Calculated properties

r2SCAN run on SrCa2Al2Ge2 (Immm) finished: quadrupole coupling size (Ca) = 0.637 MHz, highest NQR line (Ca) = 0.136 MHz, field gradient Vzz (Al) = -0.98 ×10²¹ V/m², field gradient's asymmetry (Al) = 0.47, quadrupole coupling size (Al) = 3.46 MHz, highest NQR line (Al) = 0.999 MHz
r2SCAN run on ScTaB4 (Immm) finished: quadrupole coupling size (Ta) = 736 MHz, highest NQR line (Ta) = 156 MHz, field gradient Vzz (B) = 0.30 ×10²¹ V/m², field gradient's asymmetry (B) = 0.73, quadrupole coupling size (B) = 0.290 MHz, highest NQR line (B) = 0.157 MHz
r2SCAN run on Y6GaAs2Se3 (C2/m) finished: quadrupole coupling size (As) = 11.9 MHz, highest NQR line (As) = 6.00 MHz
r2SCAN run on LaMgPtAl (Amm2) finished: quadrupole coupling size (Al) = 4.74 MHz, highest NQR line (Al) = 1.37 MHz
r2SCAN run on Ir2HfAl (P4/mmm) finished: quadrupole coupling size (Al) = 3.58 MHz, highest NQR line (Al) = 1.07 MHz
r2SCAN+U run on Ba2Cu2AmNbO8 (P4/mmm) finished: quadrupole coupling size (Cu) = 56.4 MHz, highest NQR line (Cu) = 28.2 MHz, field gradient Vzz (Nb) = -7.31 ×10²¹ V/m², field gradient's asymmetry (Nb) = 0.01, quadrupole coupling size (Nb) = 56.6 MHz, highest NQR line (Nb) = 9.43 MHz
r2SCAN run on LaHfGe3 (P6_3/mmc) finished: quadrupole coupling size (Hf) = 954 MHz, highest NQR line (Hf) = 204 MHz, field gradient Vzz (Ge) = -4.58 ×10²¹ V/m², field gradient's asymmetry (Ge) = 0.32, quadrupole coupling size (Ge) = 21.7 MHz, highest NQR line (Ge) = 3.58 MHz
r2SCAN+rVV10 run on Cs3Sc2CrTe6 (C2/m) finished: quadrupole coupling size (Cr) = 1.09 MHz, highest NQR line (Cr) = 0.599 MHz
r2SCAN+rVV10 run on Rb6Au2OBr2 (C2/m) finished: quadrupole coupling size (Br) = 12.9 MHz, highest NQR line (Br) = 6.45 MHz
r2SCAN run on SrCuCrSe3 (P21/m) finished: quadrupole coupling size (Cu) = 5.37 MHz, highest NQR line (Cu) = 2.98 MHz, field gradient Vzz (Cr) = -1.79 ×10²¹ V/m², field gradient's asymmetry (Cr) = 0.57, quadrupole coupling size (Cr) = 6.51 MHz, highest NQR line (Cr) = 3.42 MHz
r2SCAN run on SrNiCuGa (R3m) finished: quadrupole coupling size (Ni) = 16.6 MHz, highest NQR line (Ni) = 8.29 MHz, field gradient Vzz (Cu) = 6.99 ×10²¹ V/m², field gradient's asymmetry (Cu) = 0.00, quadrupole coupling size (Cu) = 37.2 MHz, highest NQR line (Cu) = 18.6 MHz
r2SCAN run on Zr2NbRu (P4/mmm) finished: quadrupole coupling size (Nb) = 23.9 MHz, highest NQR line (Nb) = 3.98 MHz, field gradient Vzz (Ru) = -2.01 ×10²¹ V/m², field gradient's asymmetry (Ru) = 0.00, quadrupole coupling size (Ru) = 22.3 MHz, highest NQR line (Ru) = 6.70 MHz
r2SCAN+U+rVV10 run on Na2MnCl5 (Cmcm) finished: quadrupole coupling size (Mn) = 3.12 MHz, highest NQR line (Mn) = 0.934 MHz
r2SCAN run on GdZnPO (R-3m) finished: quadrupole coupling size (O) = 0.954 MHz, highest NQR line (O) = 0.286 MHz
r2SCAN+rVV10 run on Ba(AsF6)2 (barium hexafluoroarsenate) (P-1) finished: quadrupole coupling size (As) = 13.9 MHz, highest NQR line (As) = 7.47 MHz
r2SCAN run on Sr2Zn4AlGe3 (P-4m2) finished: quadrupole coupling size (Al) = 12.5 MHz, highest NQR line (Al) = 3.75 MHz
r2SCAN run on Ce2NiN2 (I4/mmm) finished: quadrupole coupling size (N) = 0.507 MHz, highest NQR line (N) = 0.380 MHz
r2SCAN run on CsNb(PO4)2 (C2/m) finished: quadrupole coupling size (Nb) = 21.4 MHz, highest NQR line (Nb) = 3.38 MHz, field gradient Vzz (P) = -5.40 ×10²¹ V/m², field gradient's asymmetry (P) = 0.15
r2SCAN+rVV10 run on VSbO2F6 (P-1) finished: quadrupole coupling size (Sb) = 107 MHz, highest NQR line (Sb) = 31.2 MHz
r2SCAN run on Rb2NaNp3O12 (R-3m) finished: quadrupole coupling size (Na) = 2.66 MHz, highest NQR line (Na) = 1.33 MHz, field gradient Vzz (Np) = 110 ×10²¹ V/m², field gradient's asymmetry (Np) = 0.26
r2SCAN run on Cs2NaRhH6 (P-3m1) finished: quadrupole coupling size (Na) = 8.98 MHz, highest NQR line (Na) = 4.49 MHz, field gradient Vzz (Rh) = 2.32 ×10²¹ V/m², field gradient's asymmetry (Rh) = 0.00, field gradient Vzz (H) = 0.97 ×10²¹ V/m², field gradient's asymmetry (H) = 0.12
r2SCAN+rVV10 run on Ba6BiS2I3 (C2/m) finished: quadrupole coupling size (S) = 1.54 MHz, highest NQR line (S) = 0.773 MHz
r2SCAN+rVV10 run on Rb2K2OAt2 (I4/mmm) finished: quadrupole coupling size (K) = 11.1 MHz, highest NQR line (K) = 5.57 MHz, field gradient Vzz (O) = -0.87 ×10²¹ V/m², field gradient's asymmetry (O) = 0.00, quadrupole coupling size (O) = 0.539 MHz, highest NQR line (O) = 0.162 MHz
r2SCAN run on Co2Sc3B2N3 (I4/mmm) finished: quadrupole coupling size (B) = 0.846 MHz, highest NQR line (B) = 0.423 MHz